{"compound": "hafnium(IV) nitride", "space_group": "Pnma", "system": "(001) slab", "method": "r2SCAN meta-GGA", "ionization potential [eV]": 5.58}